First-principles data

CsLaTe2 in R-3m / r²SCAN+rVV10 / energy above hull: 0.0 meV/atom / cohesive energy: 4.26 eV/atom / density: 5.10 g/cm³ / formation energy with spin-orbit coupling: -1.754 eV/atom